compound & system & method & remark & relaxation volume in charge state +1 with the Fermi level at the valence band maximum [Å^3] & ΔV_rel (q = +1, EF = EC) [Å^3] & dE_f/dε_∥ ((001) biaxial strain, tension positive, charge state +1, EF = E_VBM) [meV/%] & rate of change of formation energy with axial tensile strain, stress applied along [100] only, charge +1, electron chemical potential at the valence band maximum [meV/%] \\
\hline
alpha-GaN & Zr at the Ga position, most stable geometry for each charge state & r2SCAN & not checked against measurements & 8.1 & 13.8 & -217 & -73 \\